NbWRuCu [Pmm2]; PET-OMat-S (machine-learned potential); ΔHf: 0.10 eV atom⁻¹
GeBi2S2Te2 [R3m, rhombohedral]; vdW-DF3-opt1; ΔHf: -0.30 eV atom⁻¹
BaCaAg2Sn2 [Imm2, orthorhombic]; LDA (remark: doubtful: it includes the strain energy of another functional's geometry); ΔHf: -0.54 eV atom⁻¹
Sb3AsS2Se4 [Cm, monoclinic]; r²SCAN+SOC (remark: doubtful: it includes the strain energy of another functional's geometry); ΔHf: -0.21 eV atom⁻¹
LaYGaAl [F-43m, cubic]; r²SCAN+D3(BJ); ΔHf: -0.53 eV atom⁻¹
MoTi5C4Si2 [P3m1, trigonal]; r²SCAN; ΔHf: -0.86 eV atom⁻¹
NbFePtPd [I-4m2, tetragonal]; PET-OMat-S (machine-learned potential); ΔHf: -0.32 eV atom⁻¹
ScZr2HgN [P4/mmm]; PET-OMat-S (machine-learned potential); ΔHf: -0.97 eV atom⁻¹